Computed values

- CsScGeBr6 (P312), 2 GPa: DSH calculated band gap 4.68 eV
- WRh2 (Cmcm): SevenNet-0 (machine-learned potential) (remark: without LO-TO splitting) highest zone-center phonon frequency 202 cm-1
- ordered CsK1.5Na0.5H2F (C2), biaxial ε∥ = +1%, (001) plane: r²SCAN+SOC volume 23.6 Å³/atom
- ordered Ge0.5Sn0.5S0.5Se0.5 (R-3m): PET-MAD-S 1.6 (machine-learned potential) formation energy -0.27 eV/atom
- 33R-silicon carbide: HSE06 hybrid DFT calculated smallest direct gap 4.131 eV; vs lab value: SiC (3C, F-43m): smallest direct gap 6.0 eV (298 K)
- Sc2Pd2Zn (Immm): HISS density of states within about 0.2 eV of the Fermi level 0.482 states/eV per atom
- Ti3FeRh2 (P4/mmm): r2SCAN meta-GGA volume 14.1 Å³/atom
- Sc6Bi2SbS3 (C2/m), uniaxially strained by +1.6% along [010]: HISS calculated band gap 0.00 eV
- ordered Cs0.25K0.25Rb0.5MgP (I4mm), biaxial ε∥ = -1%, (100) plane: DFT (PBEsol) lowest optical phonon at the zone centre (negative if imaginary) 63.56 cm⁻¹, mean electronic relative permittivity 6.400, long-wavelength refractive index (mean over directions) 2.530
- IrRhPt10 (C2/m): r2SCAN meta-GGA density of states within about 0.4 eV of the Fermi level 1.445 states/eV per atom
- lanthanum(III) selenide (La2Se3) (C2/c): PET-MAD-S 1.6 (machine-learned potential) formation energy -2.25 eV/atom; vs lab value: La2Se3 (cubic, I-43d): formation enthalpy -933 kJ/mol (298 K)
- niobium nitride (NbN) (P-62m): DFT (PBEsol) density of states within about 0.4 eV of the Fermi level 0.171 states/eV per atom, highest zone-centre vibration of the computed cell 675.2 cm⁻¹
- NbRh (P2/m): r2SCAN meta-GGA lattice constant a 4.868 Å, lattice constant b 2.839 Å, lattice constant c 7.024 Å, density 10.37 g/cm³, mean distance to the nearest neighbour 2.739 Å, β of the conventional cell 104.3 °
- CoI3 (R-3), 6 GPa: vdW-DF-cx (remark: without LO-TO splitting) highest zone-center phonon frequency 254 cm-1
- PbTl2Se2O8 (R-3m): SevenNet-l3i5 (machine-learned potential) formation energy -0.88 eV/atom
- cadmium tin phosphide chalcopyrite, sheared by +2.25% between the [001] and [100] axes: r2SCAN meta-GGA (remark: without LO-TO splitting) highest zone-center phonon frequency 345 cm-1